We ran mBEEF on wurtzite BP and found that its me* is 0.35 m_0. As measured, BP (zincblende, F-43m) has an electron mass of 0.67 m_e (300 K).